* XeF2 (space group I4/mmm): MACE-MPA-0+D3(BJ) (machine-learned potential) lowest optical phonon frequency at Γ (imaginary shown as negative) 136.1 1/cm
* ordered ScSe0.2S0.8 (space group Immm): PET-OMAD-S (machine-learned potential) lowest optical phonon frequency at Γ (imaginary shown as negative) 88.42 1/cm
* LaTiNbO6 (space group P-31c): DFT (PBEsol) lowest optical phonon frequency at Γ (imaginary shown as negative) -72.53 1/cm, average ε∞ 5.218, direction-averaged n(0) 2.284, refractive index difference ne − no -0.262
* GdHgGa (space group P63/mmc): SevenNet-l3i5 (machine-learned potential) lowest optical phonon frequency at Γ (imaginary shown as negative) -74.33 1/cm
* LaTiCu2Ni2 (space group P-3m1): PET-OMat-S (machine-learned potential) lowest optical phonon frequency at Γ (imaginary shown as negative) 57.83 1/cm
* Sr3RhC3P2N (space group Pm): SevenNet-l3i5 (machine-learned potential) lowest optical phonon frequency at Γ (imaginary shown as negative) 39.74 1/cm
* CaFeGe2 (space group Cmcm): PET-OMat-S (machine-learned potential) (remark: doubtful: it relaxed to a cell whose proportions differ from the given one's by over 8%) lowest optical phonon frequency at Γ (imaginary shown as negative) -143.3 1/cm
* Cl (space group Cmce): DFT-LDA (remark: doubtful: it relaxed to a cell whose proportions differ from the given one's by over 8%) lowest optical phonon frequency at Γ (imaginary shown as negative) 32.18 1/cm
* K2ZrTaN6 (space group Fm-3m): MACE-MPA-0 (machine-learned potential) lowest optical phonon frequency at Γ (imaginary shown as negative) 94.39 1/cm
* Mo2CrTiN4 (space group P-3m1): DFT (PBEsol) lowest optical phonon frequency at Γ (imaginary shown as negative) 141.9 1/cm
* C4F12O5Sb2 (space group C2/c), at 3 GPa: rVV10 lowest optical phonon frequency at Γ (imaginary shown as negative) 36.52 1/cm
* Cu4P2O9 (space group Pnma), lattice fixed to that of Ni4P2O9: DFT (r2SCAN) lowest optical phonon frequency at Γ (imaginary shown as negative) 42.33 1/cm
* TiNbNi2Zn2 (space group P-3m1): SevenNet-l3i5 (machine-learned potential) lowest optical phonon frequency at Γ (imaginary shown as negative) 79.80 1/cm
* Li4RhAg3 (space group R-3m): DFT (PBEsol) lowest optical phonon frequency at Γ (imaginary shown as negative) 78.50 1/cm
* Ba2Ni2Pd2Sb3 (space group I-4m2): DFT (PBEsol) lowest optical phonon frequency at Γ (imaginary shown as negative) 50.27 1/cm
* CoNiAl (space group I4mm): MACE-MPA-0 (machine-learned potential) lowest optical phonon frequency at Γ (imaginary shown as negative) 179.4 1/cm